DFT results

DFT-r2SCAN predicts that HfTa3C2 (P-3m1) has a surface energy of the lowest termination of the easiest face at the C-rich limit of 2.63 J/m² and a work function of the lowest termination of the easiest face at the C-rich limit of 4.76 eV.

DFT-r2SCAN predicts that Sc6TeSe5 (C2/m) has a surface energy of the lowest termination of the easiest face of 0.42 J/m² and a work function of the lowest termination of the easiest face of 3.43 eV.